{"compound": "gas-phase reaction Nb(SiH3)F4 → NbF4 + SiH3", "method": "PBE0-D3(BJ)", "Nb-Si internuclear distance to the outgoing ligand in the undissociated reactant [Å]": 2.645, "total Wiberg-Mayer bond order to the dissociating ligand": 0.91, "relaxed force constant of the dissociating bond [N/m]": 127, "net Bader charge on the leaving group in the reactant [e]": 0.01, "electronic dissociation energy to frozen fragments [kJ mol⁻¹]": 210}